Simulation summary

transition-state theory on r2SCAN+rVV10 gives the reaction Si-N + HF → Si-F + H-N of one molecule with one Si-N bond in amorphous hydrogenated silicon carbonitride (a-SiCN:H) containing 21 at.% hydrogen (Si$_{46}$N$_{32}$C$_{26}$H$_{28}$ model) (one site selected as typical, initial bond length 1.73 Å, attacked Si linked to 2 N and 2 C, leaving-group N to 3 Si at 121° and 122° to the bond being broken) (remark: not checked against measurements; the glass is a bond-switching model; the highest of 2 saddles; rough, as the saddle's unstable mode wasn't resolved; the attacked bond doesn't fully break; no tunnelling or back reaction) a log10(A/s⁻¹) at 25 °C (ZPE term included in A) of 11.4, a log10(A/s⁻¹) at 400 °C (ZPE term included in A) of 12.1 and a log10(A/s⁻¹) at 900 °C (ZPE term included in A) of 12.3.